Computed values

transition-state theory on HSE06-D3(BJ)//r2SCAN+rVV10 gives bis(ethylcyclopentadienyl)ruthenium adsorbed on a full inhibitor layer of hexamethyldisilazane (bound by SiMe3(NHSiMe3) + H* → SiC3H9* + SiC3H11N; 2.8 per nm²) on a-SiO2 (4.1 OH/nm²) (1.45 nm² cell, gas at 10 Pa) (remark: not checked against measurements; one patch of a glass that a learned potential made; the slab has a lower form; with estimated vibrations) a log10 of the equilibrium fractional coverage by the intact molecule, ignoring reactions (250 °C) of -9.3.